crystal  system  method  remark  mean nearest-neighbor distance of Be [Å]  shortest nearest-neighbor distance of Be [Å]  longest nearest-neighbor distance of Be [Å]  displacement of Be from the lattice site [Å]  magnetic moment per dopant [μB]  mean nearest-neighbor distance of the replaced atom in the undoped host [Å]
4H-SiC:Be (P63mc, [Be] = 1.3×10²¹ cm⁻³, 2.78% of Si sites)  neutral dopant array, 4 C nearest neighbours, h site, unrelaxed cell (undoped r2SCAN lattice), site symmetry 3m  r2SCAN meta-GGA  not checked against measurements; another form is close in energy, and other methods may prefer it  1.918  1.802  1.957  0.09  0.47  1.888